Computed values

Formula, Space group, Case, Method, Remark, Result
Ag2HgGeSe2Te2, C2, -, GGA-PBEsol, -, volume 28.5 Å³ per atom
CrSeBr, Pmmn, "atomically thin sheet, 1L nanosheet", HSE, -, largest spin moment on one atom 3.139 μB
Hf3Zr3In, P63/m, "Ge replacing In (Ge_In), on 1 of 4 sublattice sites", r²SCAN, -, lattice constant a 8.404 Å; lattice constant c 5.102 Å; mean distance from the doped site to its 12 nearest neighbours 3.065 Å; change in volume per atom -1.338 %
Sr2AuP, R3m, -, r²SCAN, -, volume 31.9 Å³ per atom
Hf3GaN, Cmcm, -, HSE, doubtful: it includes the strain energy of another functional's geometry, formation energy -1.08 eV per atom
TiPt3Se8, P2/m, -, r2SCAN+rVV10, -, density of states within about 0.4 eV of the Fermi level 0.264 states/eV per atom
BaZn2Bi2, I4/mmm, -, PET-OMat-S (machine-learned potential), -, formation energy -0.37 eV per atom
NbNi2, P63/mmc, "neutral Ni vacancy (site 1 of 2), 36-atom cell, Ni-rich", GGA-PBEsol, -, formation energy 1.90 eV
VSe2, P-6m2, "atomically thin sheet, 1L nanosheet", DFT-LDA, -, density of states within about 0.2 eV of the Fermi level 0.633 states/eV per atom; spin polarisation near the Fermi level -6.78 %; largest spin moment on one atom 0.747 μB
ZrWMoN2, Cc, "(010) surface, 7.8 Å film", TM, -, work function 3.40 eV
NbW3Se7Te, P3m1, -, optB86b-vdW, -, density of states within about 0.4 eV of the Fermi level 0.284 states/eV per atom
Hg3ZnTe4, I-42m, "Cd replacing Hg (Cd_Hg) (site 1 of 2), on 1 of 12 sublattice sites", WC, doubtful: it includes the strain energy of another functional's geometry, substitution energy -0.49 eV
wurtsalt ZnZrN2(11-20) surface, -, d_slab = 9.8 Å, HISS, -, electron affinity 1.42 eV
RbC3O3, C2/m, "neutral C self-interstitial (C_i), cell size N_atoms = 28", MN12-SX, -, calculated gap between filled and empty levels 0.917 eV
TaMoFe4, F-43m, "neutral Mo-site vacancy (V_Mo), cell size N_atoms = 24", PBEsol+DMFT, -, largest lasting moment of a d shell in the paramagnet 0.740 μB; largest instantaneous moment of a d shell 1.917 μB
SrVNiAs2, I-4m2, "neutral vanadium-site vacancy (v_V), relative to the pure elements, supercell of 25 atoms", optPBE-vdW, doubtful: it includes the strain energy of another functional's geometry, formation energy 0.44 eV